| compound | symmetry | functional | electronic DOS at the Fermi energy [per eV per atom] |
|---|---|---|---|
| Ba₃Sr₂Ag₃ intermetallic | Cmcm | r2SCAN | 0.76 |
| Li2UTe3 | C2/m | r²SCAN+rVV10 | 0.17 |
| Y₄SiS₃ | Pm-3m | r2SCAN | 0.30 |
| ScZrIr₂Ga₄ intermetallic | Amm2 | r2SCAN | 0.53 |